{"compound": "Pm-3m FeCo(110) on P31c Si3N4(10-10)", "method": "r2SCAN+rVV10 with HSE06 band edges", "remark": "this method failed a lab check: a barrier's change between two metals on one substrate", "barrier height Φ_Bn [eV]": 4.24, "barrier height Φ_Bp [eV]": 1.90}